DFT results

When CoRh3P2 (P-4m2) is calculated with r2SCAN, the total magnetic moment per atom is 0.00 Bohr magnetons per atom.
When TlMoO2(PO4) (Fddd) is calculated with r2SCAN, the energy of the self-trapped electron level below the conduction band edge is 1.75 eV, the energy gain on self-trapping of an excess electron is 0.77 eV and the depth of the self-trapped electron level on Mo is 1.75 eV.
We ran r2SCAN+rVV10 on LaBiGeO6 (P312) and found that its V/N is 13.8 A^3/atom.
We ran r2SCAN on NaCuO2 (Cmcm) and found that its density is 4.30 g/cc, its energy relative to the most stable decomposition products is 18 meV/atom and its cohesive energy is 3.80 eV atom⁻¹.
When AcRuSi (P4/nmm) is calculated with r2SCAN, the formation enthalpy is -0.77 eV atom⁻¹.
When RbGeBr3 (R3c) is calculated with HSE06, the calculated Eg^dir is 1.67 eV.
We ran HSE (33% exact exchange) defect energies in mass action on SnS doped to 10^18 cm⁻³ with sodium, grown at 685 °C in 10^−2.5 bar of hydrogen with the anion chemical potential a fraction 1 of the way from the anion-poor to the anion-rich limit, and subsequently annealed at 275 °C (remark: hydrogen from H2 or its compound with the anion, whichever gives it the lower chemical potential; in holes, at the solubility limit) and found that its log10 of the doping limit per cubic centimeter is 20.20.
We ran r2SCAN+rVV10 on AuThN (P4/nmm) (ISPIN = 1) and found that its V/N is 20.0 A^3/atom.
When GaAlS3 (R-3m) is calculated with HSE06, the calculated band-gap energy is 2.83 eV.
When ZrSe3 (P21/m) is calculated with vdW-DF-cx, the sliding barrier ΔE_slide is 2.30 meV Å⁻² and the barrier height for layer gliding (at the higher-barrier gap where there are two) is 2.30 meV Å⁻².
We ran r2SCAN on HfNI (Pmmn) and found that its optical dielectric constant calculated with r2SCAN is 5.56.
We ran r2SCAN on Ba2IrPt2 (Cmce) (remark: the magnetic order is undecided) and found that its total magnetic moment per atom is 0.10 Bohr magnetons per atom.
When GdOCl (P-6m2) is calculated with r2SCAN, the calculated band-gap energy is 3.66 eV.
We ran r2SCAN on Li2VO2 (P-3m1) and found that its V/N is 8.6 A^3/atom.
We ran r2SCAN+rVV10 on Li2PbMoO6 (R3) and found that its total magnetic moment per atom is 0.00 Bohr magnetons per atom.
We ran r2SCAN on LuPtTe (P4/nmm) and found that its V/N is 23.6 A^3/atom.